At the MACE-MPA-0+D3(BJ) (machine-learned potential) level, Cs2MgS2O6 in R-3m, #166 shows a K0 of 45 GPa.

According to SevenNet-0 (machine-learned potential), TeMoO6 in P4mm, #99 has a K0 of 147 GPa.

According to PET-OMat-S (machine-learned potential), MnFePt6 in P4/mmm, #123 has a K0 of 194 GPa.

At the DFT-PBEsol level, ε-Fe shows a K0 of 324 GPa. In the lab, Fe (Im-3m) shows a bulk modulus of 170 GPa (isothermal).

According to PET-MAD-S 1.6 (machine-learned potential), ZrTi2MoN4 in R3m has a K0 of 244 GPa.

According to DFT-r2SCAN, CoZrP2 in P4/nmm has a K0 of 169 GPa.

At the EAM (force field) level, FePt2Ni9 in Cmmm, #65 shows a K0 of 196 GPa.

According to PET-OMat-S (machine-learned potential), Co2NiCu in I4/mmm has a K0 of 183 GPa.